We ran DFT (r2SCAN) on Th3P2N2 (space group #166) and found that its effective mass of electrons in the (001) plane is 0.54 m₀ and its effective electron mass in the c direction is 3.4 m₀.

When CsLiPtCl6 (space group P312) is calculated with r²SCAN+rVV10, the effective mass of electrons in the (001) plane is 7.5 m₀ and the effective electron mass in the c direction is 9.6 m₀.